## cubic Eu₂RuH₆ (space group Fm3̄m)
HSE06 results
calculated least direct gap: 1.83 eV

## triclinic MgMoO₃ (space group P1̄)
r2SCAN+U results
calculated least direct gap: 1.78 eV

## tetragonal Cs₃KAu₄ (space group P4/mmm)
HSE06 results
calculated least direct gap: 1.27 eV
calculated band gap with spin-orbit coupling: 0.39 eV

## PbS (space group C2/c)
HSE06 results
calculated least direct gap: 1.79 eV
lab value: PbS (rocksalt, Fm-3m): smallest direct gap 0.41 eV (300 K)